First-principles data

BaIn2O4 [R-3m] | rev-vdW-DF2 | stiffness matrix element C44 35.64 GPa | νH 0.366
B3NP2 [P3m1, no. 156] | B3LYP | calculated band-gap energy 2.52 eV
ordered HfSe0.75S0.25 [C2, no. 5] | r²SCAN | bulk modulus B 143 GPa
IrCoGe2Si2 [R-3m] | r2SCAN-L | DOS near EF (about ±0.2 eV) 0.364 states/eV per atom